Calculated properties

According to MS-B86bl, TiSi (titanium monosilicide) in #225 has a density of states within about 0.4 eV of the Fermi level of 0.323 states/eV per atom.

According to r2SCAN+D3(BJ), ZrMoS$_4$ in #59 (uniaxially strained by +2.4% along [100]) has a density of states within about 0.4 eV of the Fermi level of 0.556 states/eV per atom, an energy relative to the unstrained cell of 5.388 meV/atom and a uniaxial stress, positive in tension of 3.280 GPa.

At the DFT (LDA) level, LuScTi$_4$Co$_6$ in #139 shows a density of states within about 0.4 eV of the Fermi level of 1.104 states/eV per atom and a largest spin moment on one atom of 0.000 μB.

According to WC, Zr$_3$Nb$_5$Pd$_2$ in #38 has a density of states within about 0.4 eV of the Fermi level of 1.161 states/eV per atom.

At the r2SCAN+rVV10 level, NiSnGe in #216 (remark: doubtful) shows a density of states within about 0.4 eV of the Fermi level of 0.322 states/eV per atom.

According to DFT-r2SCAN, ZrTi$_4$HfN$_6$ in #156 has a density of states within about 0.4 eV of the Fermi level of 0.381 states/eV per atom.

According to DFT-PBEsol, HfIrCuAl in #44 has a density of states within about 0.4 eV of the Fermi level of 0.556 states/eV per atom.

According to WC, Ti6Ga2BC in C2/m has a density of states within about 0.4 eV of the Fermi level of 0.734 states/eV per atom.